Simulation summary

formula & symmetry & case & method & result \\
\hline
rhombohedral Ti7Ni6(10-11) slab & #166 & 8.2 Å thick film & DFT-PBEsol & surface energy σ 2.6 J/m2 \\
rhombohedral Ir2PdSn4(10-11) slab & #166 & 3.6 Å thick film & r2SCAN+D3(BJ)-ATM & N(E) within ~0.2 eV of E_F 0.760 states/eV per atom \\
tetragonal CaLa2Pd2(1 0 1) slab & #127 & 12.7 Å thick film & PET-OMAD-S (machine-learned potential) & surface energy σ 0.9 J/m2 \\
monoclinic HfZr3NbN5 & #8 & O incorporated on the N sublattice (site 5 of 5), site fraction 1/15 & hybrid DFT (HSE06) & N(E) within ~0.4 eV of E_F 0.257 states/eV per atom \\